DFT results

Q: What does PBEsol on HSE06 geometries give for a nitrogen substitutional on oxygen in theta-alumina [C2/m] (charge 0, spin 1/2, on the O site with 3 Al at a mean 1.79 Å, about Cs symmetry, nucleus: Al with 3 O at 1.75 to 1.79 Å and 1 N at 1.82 Å, 1.82 Å from the atom with the most spin, mean of 2 alike) (remark: the isotropic part lacks core polarization)?
A: The ²⁷Al Fermi contact coupling A_iso is -30.8 MHz and the b(²⁷Al) = (A∥ − A_iso)/2 is -0.91 MHz.

Q: What does DD-PBE0 on HSE06 geometries give for interstitial oxygen in wurtzite aluminum nitride [P6₃mc] (charge -1, spin 1/2, about Cs symmetry, nucleus: Al with 4 N at 1.84 to 1.89 Å, 3.68 Å from the atom with the most spin, mean of 2 alike) (remark: this charge is never the stable one; the isotropic part lacks core polarization)?
A: The ²⁷Al Fermi contact coupling A_iso is 1.59 MHz and the b(²⁷Al) = (A∥ − A_iso)/2 is 1.05 MHz.

Q: What does DD-PBE0 on HSE06 geometries give for an aluminum substitutional on silicon paired with an arsenic substitutional on silicon in quartz (silica) [P3₂21] (charge -1, spin 1/2, about C1 symmetry, nucleus: Al with 4 O at 1.72 to 1.75 Å, part of the defect, 3.15 Å from the atom with the most spin) (remark: this charge is never the stable one; the isotropic part lacks core polarization)?
A: The ²⁷Al Fermi contact coupling A_iso is -2.02 MHz and the b(²⁷Al) = (A∥ − A_iso)/2 is -0.27 MHz.